First-principles data

r²SCAN+rVV10 gives TiIrCoPt (F-43m) an average DOS within approximately ±0.2 eV of the Fermi level of 0.882 states/eV per atom, an average electron speed at the Fermi level of 2.774 10⁵ m/s, a spin polarization near the Fermi level of -57.04 % and a largest local magnetic moment (spin contribution) of 1.882 Bohr magnetons.
PBEsol predicts that NiLaAs2 (P4/nmm) ((001) in-plane biaxial strain of +2%) has an average DOS within approximately ±0.2 eV of the Fermi level of 0.748 states/eV per atom, an E(ε) − E(0) of 4.785 meV atom⁻¹ and a mean in-plane stress σ∥ (positive = tensile) of 1.663 GPa.